| Compound | Symmetry | Case | Theory | Calculated energy gap [eV] |
|---|---|---|---|---|
| CsLaTe2 | R3m | +2.4% uniaxial strain along [11-20] | LDA | 1.66 |
| Ca2LaBiO6 | C2/m | - | MGGAC | 2.54 |